rhombohedral germanium(II) telluride, (112̄0)-plane biaxial strain: +1.6%, cell clamped out of plane by HSE06@PBE → computed bandgap energy 0.62 eV; vs lab value: unstrained GeTe (R3m): optical gap 0.5 eV
F₈PTa (Cmmm), under an applied pressure of 1.5 GPa by DFT (LDA) → computed bandgap energy 2.29 eV